Computed values

titanium disilicide (TiSi$_{2}$) (Fddd), free-standing (001) slab, 2.98 nm thick,, with a the shortest axis and c the longest, 14 atomic layers, with 5.1 F atoms/nm² adsorbed in an ordered layer on the top face by r²SCAN (remark: this method missed its lab check on elements' work functions) -> work function (mean of the top and bottom faces) 4.68 eV
monoclinic hafnium dioxide, carbon–zirconium defect pair ($\mathrm{C_{O}}$–$\mathrm{Zr_{Hf}}$), charge -1, spin 1/2, on the O site with 4 Hf at a mean 2.20 Å, about C1 symmetry, nucleus: Hf with 6 O at 2.08 to 2.24 Å and 1 C at 2.21 Å, 2.21 Å from the atom with the most spin by HSE (remark: this charge is never the stable one; the isotropic part lacks core polarization) -> principal ¹⁷⁷Hf hyperfine value (smallest in size) -19.3 MHz, principal ¹⁷⁷Hf hyperfine value (middle in size) -19.6 MHz, principal ¹⁷⁷Hf hyperfine value (largest in size) -21.6 MHz
monoclinic zirconium oxide, substitutional osmium impurity at the zirconium site ($\mathrm{Os_{Zr}}$), charge -1, spin 1/2, about C1 symmetry, nucleus: Os with 6 O at 2.01 to 2.21 Å, part of the defect and with the most spin by HSE (remark: transition-metal guests' couplings missed their lab check; much of the isotropic part may be the PAW potential's error; the PAW potential made test molecules' isotropic parts too large; the orbital term is left out, and may be large; the isotropic part lacks core polarization; in a test radical the isotropic part was over 25% off the all-electron value) -> principal ¹⁸⁹Os hyperfine value (smallest in size) -108 MHz, principal ¹⁸⁹Os hyperfine value (middle in size) -236 MHz, principal ¹⁸⁹Os hyperfine value (largest in size) -381 MHz
a-InGaZnO$_{4}$ (6.9 OH/nm²), those unreacted O-H bonds that were held in place (4 per cell) around the step O-H* + O-MoO2Cl* → (O)2MoO2* + HCl (earlier: MoO2Cl2 binds at O-H and loses Cl as HCl), 1.2 nm² cell by finite-field PBEsol (remark: not checked against measurements; one small patch, and a learned potential made the glass; the product may have lower forms; each bond is taken as a local mode) -> summed infrared intensity of their stretches (after the step, field normal to the surface) 53 km/mol
SiH$_{2}$CH$_{3}$ on the Si-terminated tetragonal WSi$_{2}$(112) surface at an initial F coverage of 16.9 atoms/nm², 1.24 nm² cell by rev-vdW-DF2 (remark: this method missed its lab check on clean surfaces; the surface itself rearranges; the layer rearranges into a lower form than its reference; an adsorbed state may be short-lived; the layer has a lower arrangement that the search missed; may include a further rebuilding of the surface) -> change in adsorption energy from the clean surface (positive if weaker) 1.19 eV
H diffusion along the Σ17 (410)[001] symmetric tilt grain boundary in fcc Cu by GGA-PBEsol (remark: the same calculation in r2SCAN missed its lab check) -> activation energy including any defect formation (along [001]) 0.20 eV, activation energy including any defect formation (along [1-40]) 0.57 eV, activation energy in the easiest direction minus the bulk's -0.21 eV, activation energy in the easiest direction minus the bulk's, plus the segregation energy -0.47 eV
Pt(111)/wz-Al$_{0.67}$Sc$_{0.33}$N(0001)/Pt(111) heterostructure under short-circuit conditions, 8 cation planes thick, ordered alloy with zigzag chains of the rarer cation, fcc Pt strained to fit the film, abrupt single-domain model, polarized from bottom to top, with one added N atom in the layer of cation plane 7 from the bottom, one per 55 Å², neutral cell by PBEsol on r²SCAN+rVV10 geometries (remark: not checked against measurements) -> formation energy of the added N (relative to N2 at 0 K, uncorrected) 2.56 eV
clean W(110), surface W atom (bonded to H and 10 W; level with the adsorbate-free surface's top heavy atom; one of 2 alike) beside the adsorbed product of the step C5H5* → C5H4* + H* (earlier: Cp is adsorbed alone), coverage 0.88 per nm² by r²SCAN ΔSCF on r²SCAN+rVV10 geometries (remark: its lab check passed, but had no case like this; the product may have lower forms) -> core-level W 4f7/2 binding energy (from the Fermi level, calibrated to one measured line) 31.19 eV, core-level W 4f7/2 binding-energy shift (relative to the substrate's own line) -0.20 eV, initial-state part of the W 4f7/2 shift (relative to the substrate's own line) -0.05 eV, final-state (screening) part of the W 4f7/2 shift (relative to the substrate's own line) -0.15 eV
C DB with three Si nearest neighbours near the interface of SiO$_{2}$/4H-SiC, polar faces, 0.8 Å into the 4H-SiC from interface 2, the C face, (000-1), of 4H-SiC against SiO2, total charge +1, reaction: among the atoms of C-H + H in a bond of the channel, a step that breaks C-H and Si-H and forms C-H and C-Si by HSE (remark: one path at one site in one model; this method missed its lab check) -> energy of the initial state relative to the neutral dangling bond alone, H2 in the gas and a hole at the valence edge of 4H-SiC -2.02 eV
Ti substituting for Cu at the coincidence interface of Al-terminated θ-CuAl$_{2}$(001) with O-terminated α-quartz SiO$_{2}$(0001), substituting for Cu 1.9 Å from the interface plane, one solute atom per 1.08 nm², matched at 3:5 surface cells, rotated by 15°, SiO2 strained by 3.5% and -0.4% by r²SCAN (remark: not checked against measurements; an idealized interface, with no sites tried inside the SiO2; the partner has distorted) -> segregation energy from a substitutional site in bulk CuAl2 (negative if bound) -0.64 eV
tantalum(III) nitride (TaN) (P-6m2), bromine diffusing interstitially, at rest Br takes a site of N and pushes that atom out, at the highest saddle for diffusion along [001], Br next to 3 N and 6 Ta by r²SCAN -> vibrational energy ħω of Br in the fixed host (lower of two modes across the path) 46 meV, vibrational energy ħω of Br in the fixed host (higher of two modes across the path) 49 meV
gaseous Co(CF3)(CO)4, name: tetracarbonyl(trifluoromethyl)cobalt by binary-encounter-Bethe (BEB) theory on G0W0 levels//ωB97X-D3(BJ) (remark: not checked against measurements) -> total electron-impact ionization cross section at 70 eV 19.1 Å², total electron-impact ionization cross section at 100 eV 20.2 Å², total electron-impact ionization cross section at 200 eV 18.3 Å², total electron-impact ionization cross section at 500 eV 12.1 Å², total electron-impact ionization cross section at 1000 eV 7.69 Å²